Computed values

Calculations on a (11$\bar{2}$0)-oriented surface of Hg$_{2}$AsI [R3m] (9.0-Å-thick slab) with PET-MAD-S 1.6 (machine-learned potential) yield a surface energy of 0.09 J/m².
With MACE-MPA-0 (machine-learned potential), we obtain for a neutral Cr-on-Te antisite (site 2 of 4) in a sheet of VCr2SeSTe4 (27-atom cell, from the pure elements) (remark: not the ground state) a formation energy of 2.60 eV.
Calculations on K$_{2}$Pt$_{4}$Se$_{3}$S$_{3}$ [Cm] with PBE yield a lattice constant a of 12.73 Å, a lattice constant b of 7.340 Å and a lattice constant c of 7.765 Å.
Experimentally, undoped AgI (cubic) has a band gap of 2.8 eV. With r2SCAN+D3(BJ), we obtain for the point defect Te$_\text{I}$ in AgI [I$\bar{4}$m2] (doped at 1 in 16, biaxially strained by +3% in the (001) plane) (remark: doubtful: the moment doesn't fit the electron count, so bands are partly filled on this k-mesh) a calculated widest gap near the Fermi level of 1.492 eV and a calculated gap between filled and empty levels of 0.000 eV.
Calculations on the neutral point defect V$_\text{N}$ (next to 2 Sc and 4 Y) in Y$_{2}$Sc$_{2}$InN$_{5}$ [C2/m] (30-atom supercell, referenced to the pure elements) with PET-OMat-S (machine-learned potential) yield a formation energy of 3.78 eV.
With vdW-DF-cx, we obtain for the neutral point defect V$_\text{Se}$ (next to 3 W) in NbWS$_{2}$Se$_{2}$ [P3m1] (24-atom supercell, referenced to the pure elements) (remark: doubtful: it includes the strain energy of another functional's geometry) a formation energy of 3.28 eV.
Calculations on GaB$_{3}$P$_{4}$ [P$\bar{4}$3m] with LDA (remark: doubtful: it includes the strain energy of another functional's geometry) yield an energy of mixing from GaP and BP in the F-43m structure of 208.0 meV/atom.
Calculations on the point defect Sn$_\text{Mg}$ in ilmenite-type MgMnO$_{3}$ (site fraction 1/8) with r2SCAN yield a net spin moment of the cell of 2.001 μB and a largest spin moment on one atom of 3.395 μB.
Calculations on a (100)-oriented surface of AlB$_{2}$N$_{2}$P [Imm2] (3.8-Å-thick slab) with PBEsol (remark: doubtful) yield a work function of 5.31 eV.
As measured, In2O3 (R-3c) has a band gap of 3.0 eV (corundum type, approximate). Calculations on corundum-type In$_{2}$O$_{3}$ with HSE06@PBE yield a calculated band gap of 2.66 eV.
Calculations on an isolated sheet of Al$_{2}$TeSe [R3m] (3 layers thick) with LDA+SOC (remark: doubtful) yield an electron affinity of 4.44 eV.
Calculations on a sheet of Bi2Te2Se [R-3m] (2 layers) with PBE+D3(BJ) yield an electron affinity of 4.59 eV.